DFT results

ZnPt₂Au [P4/mmm] by PBEsol => elastic Debye temperature 250.1 K
InZnAgTa [P4mm] by HSE06 => elastic Debye temperature 273.8 K
Ca2MgSe3 [P-3m1] by vdW-DF3-opt2 => elastic Debye temperature 342.4 K
Mg₂SeTe [P4/mmm] by PET-MAD-S 1.6+D3(BJ) (machine-learned potential) => elastic Debye temperature 337.2 K